GdBiO4 (space group P21/c) by r2SCAN => elastic constant (C46) 5.4 GPa
Mg2ZnO3 (space group No. 36) by r2SCAN => elastic constant (C11) 204 GPa, elastic constant (C12) 111 GPa, elastic constant (C13) 99.8 GPa, elastic constant (C22) 203 GPa, elastic constant (C23) 99.9 GPa, elastic constant (C33) 172 GPa
Mn2Pd3Au6 (space group No. 12) by r2SCAN => elastic constant (C46) 1.1 GPa
C10H10N6 (space group No. 2) by r²SCAN+rVV10 => elastic constant (C24) 0.7 GPa, elastic constant (C25) -1.1 GPa, elastic constant (C26) -3.0 GPa, elastic constant (C34) 1.1 GPa, elastic constant (C35) 0.4 GPa, elastic constant (C36) -1.3 GPa
Ba2Ir2Sn2B (space group C2/m) by r2SCAN => elastic constant (C11) 106 GPa, elastic constant (C12) 30.9 GPa, elastic constant (C13) 18.7 GPa, elastic constant (C22) 118 GPa, elastic constant (C23) 42.4 GPa, elastic constant (C33) 57.3 GPa
Ba2SrBiO5 (space group Cmc21) by r2SCAN => elastic constant (C44) 36.2 GPa, elastic constant (C55) 25.0 GPa, elastic constant (C66) 38.9 GPa
Sr2(Se2O5)(SeO3) (space group No. 2) by r2SCAN => elastic constant (C11) 68.1 GPa, elastic constant (C12) 17.4 GPa, elastic constant (C13) 29.2 GPa, elastic constant (C22) 37.0 GPa, elastic constant (C23) 19.0 GPa, elastic constant (C33) 70.0 GPa
ZrMn2BC (space group No. 63) by r2SCAN => elastic constant (C44) 117 GPa, elastic constant (C55) 168 GPa, elastic constant (C66) 104 GPa
RuMo2Te4 (space group P1) by r²SCAN+rVV10 => elastic constant (C24) 3.5 GPa, elastic constant (C25) 1.1 GPa, elastic constant (C26) -9.2 GPa, elastic constant (C34) -6.4 GPa, elastic constant (C35) -1.4 GPa, elastic constant (C36) 1.7 GPa
Zn(H2SO4)2(HSO4)2 (space group P21/c) by r²SCAN+rVV10 => elastic constant (C11) 49.7 GPa, elastic constant (C12) 31.3 GPa, elastic constant (C13) 10.4 GPa, elastic constant (C22) 73.3 GPa, elastic constant (C23) 11.6 GPa, elastic constant (C33) 27.1 GPa
HfTaTe4 (space group No. 12) by r²SCAN+rVV10 => elastic constant (C44) 27.1 GPa, elastic constant (C55) 19.7 GPa, elastic constant (C66) 23.0 GPa, elastic constant (C15) -2.8 GPa, elastic constant (C25) -5.4 GPa, elastic constant (C35) -14.8 GPa
Ti3PtAl2N (space group Fd-3m) by r2SCAN => elastic constant (C11) 363 GPa, elastic constant (C12) 99.5 GPa, elastic constant (C44) 118 GPa
ordered CdTe0.25Se0.75 (space group No. 160) by r²SCAN+rVV10 => elastic constant (C11) 74.3 GPa, elastic constant (C12) 40.6 GPa, elastic constant (C13) 36.5 GPa, elastic constant (C33) 78.5 GPa, elastic constant (C44) 12.1 GPa, elastic constant (C14) 6.1 GPa
Y4RhSe3 (space group No. 65) by r2SCAN => elastic constant (C44) 32.5 GPa, elastic constant (C55) 63.7 GPa, elastic constant (C66) 29.9 GPa
Ba2AgZn3Ga4 (space group No. 115) by r2SCAN => elastic constant (C11) 96.6 GPa, elastic constant (C12) 19.0 GPa, elastic constant (C13) 41.3 GPa, elastic constant (C33) 76.6 GPa, elastic constant (C44) 35.8 GPa, elastic constant (C66) 21.1 GPa
AgHg2InS4 (space group No. 121) by r²SCAN+rVV10 => elastic constant (C11) 71.9 GPa, elastic constant (C12) 58.4 GPa, elastic constant (C13) 57.4 GPa, elastic constant (C33) 70.5 GPa, elastic constant (C44) 19.3 GPa, elastic constant (C66) 21.1 GPa
MoRuRhPt (space group No. 47) by r2SCAN => elastic constant (C44) 204 GPa, elastic constant (C55) 202 GPa, elastic constant (C66) 201 GPa
Rb4PdAs2S8 (space group No. 2) by r²SCAN+rVV10 => elastic constant (C44) 8.3 GPa, elastic constant (C55) 4.6 GPa, elastic constant (C66) 7.6 GPa, elastic constant (C14) 0.7 GPa, elastic constant (C15) 0.1 GPa, elastic constant (C16) -2.1 GPa
Zr2FeRh (space group No. 123) by r2SCAN => elastic constant (C11) 219 GPa, elastic constant (C12) 125 GPa, elastic constant (C13) 106 GPa, elastic constant (C33) 239 GPa, elastic constant (C44) 45.4 GPa, elastic constant (C66) 46.5 GPa
Ti3NiIr2ZnAl2 (space group Amm2) by r2SCAN => elastic constant (C44) 79.8 GPa, elastic constant (C55) 87.9 GPa, elastic constant (C66) 82.9 GPa
Y3InAl (space group No. 63) by r2SCAN => elastic constant (C44) 53.3 GPa, elastic constant (C55) 34.3 GPa, elastic constant (C66) 53.4 GPa
Bi4Nb2O11 (space group P-1) by r2SCAN => elastic constant (C24) 11.1 GPa, elastic constant (C25) -8.9 GPa, elastic constant (C26) -7.2 GPa, elastic constant (C34) -2.5 GPa, elastic constant (C35) -20.6 GPa, elastic constant (C36) -2.1 GPa
Ti5Ni4In (space group No. 83) by r2SCAN => elastic constant (C11) 214 GPa, elastic constant (C12) 145 GPa, elastic constant (C13) 114 GPa, elastic constant (C33) 219 GPa, elastic constant (C44) 56.5 GPa, elastic constant (C66) 56.8 GPa
Cu8Al (space group No. 139) by r2SCAN => elastic constant (C11) 260 GPa, elastic constant (C12) 72.8 GPa, elastic constant (C13) 141 GPa, elastic constant (C33) 192 GPa, elastic constant (C44) 92.7 GPa, elastic constant (C66) 26.0 GPa
FeVO4 (space group No. 2) by r²SCAN+U+rVV10 => elastic constant (C24) 0.1 GPa, elastic constant (C25) -5.4 GPa, elastic constant (C26) -23.1 GPa, elastic constant (C34) 0.1 GPa, elastic constant (C35) -23.8 GPa, elastic constant (C36) -18.4 GPa
AgC12N2H8Cl (space group No. 5) by r²SCAN+rVV10 => elastic constant (C44) 4.9 GPa, elastic constant (C55) 7.1 GPa, elastic constant (C66) 7.0 GPa, elastic constant (C15) -9.0 GPa, elastic constant (C25) -2.9 GPa, elastic constant (C35) -0.9 GPa
Sc2HfNbN4 (space group No. 10) by r2SCAN => elastic constant (C46) 26.6 GPa
Ba2BiGaO6 (space group No. 225) by r2SCAN => elastic constant (C11) 216 GPa, elastic constant (C12) 96.9 GPa, elastic constant (C44) 99.1 GPa
Y4SbAsSe2 (space group No. 10) by r²SCAN+rVV10 => elastic constant (C11) 138 GPa, elastic constant (C12) 38.8 GPa, elastic constant (C13) 55.1 GPa, elastic constant (C22) 141 GPa, elastic constant (C23) 56.5 GPa, elastic constant (C33) 124 GPa
VSiO(PO4)2 (space group No. 130) by r²SCAN+U => elastic constant (C11) 118 GPa, elastic constant (C12) 5.0 GPa, elastic constant (C13) 2.7 GPa, elastic constant (C33) 73.4 GPa, elastic constant (C44) 37.6 GPa, elastic constant (C66) 74.8 GPa
perovskite CuSeO3 (space group Pnma) by r2SCAN => elastic constant (C11) 100 GPa, elastic constant (C12) 40.6 GPa, elastic constant (C13) 7.3 GPa, elastic constant (C22) 143 GPa, elastic constant (C23) 54.3 GPa, elastic constant (C33) 95.5 GPa
Zr6AuBi2 (space group No. 189) by r2SCAN => elastic constant (C11) 192 GPa, elastic constant (C12) 87.2 GPa, elastic constant (C13) 78.5 GPa, elastic constant (C33) 156 GPa, elastic constant (C44) 65.1 GPa